First-principles data

r2SCAN+rVV10 gives MgAl₂As₂Se in Imm2 an E_f of -0.8 eV atom⁻¹. r2SCAN meta-GGA gives AuO in C2/c an E_f of -0.1 eV atom⁻¹. r2SCAN meta-GGA predicts that LaRh₃B₂ in P6/mmm has an E_f of -0.7 eV atom⁻¹. r2SCAN+rVV10 gives KSc₂ZrO₂N₂ in R3̄m an E_f of -2.6 eV atom⁻¹. r2SCAN+rVV10 predicts that CdSb2 in P21/c has an E_f of 0.0 eV atom⁻¹. r2SCAN meta-GGA predicts that Sc₇TiNb₂N₁₀ in R3̄m has an E_f of -2.0 eV atom⁻¹. r2SCAN+rVV10 predicts that MgReB4 in Pbam (no spin) has an E_f of -0.2 eV atom⁻¹. r2SCAN meta-GGA predicts that TiTaNb₄Sn₂ in P4̄m2 has an E_f of -0.2 eV atom⁻¹. DFT (PBEsol) predicts that Be₅Si₃ in P3m1 has an E_f of 0.3 eV atom⁻¹. r2SCAN meta-GGA gives neodymium gallium garnet (Nd₃Ga₅O₁₂) an E_f of -2.7 eV atom⁻¹. r2SCAN meta-GGA gives Al₅Ge₃ in Pmma an E_f of 0.0 eV atom⁻¹. r2SCAN meta-GGA gives MnFeCo₂ in Fm3̄m an E_f of -0.2 eV atom⁻¹.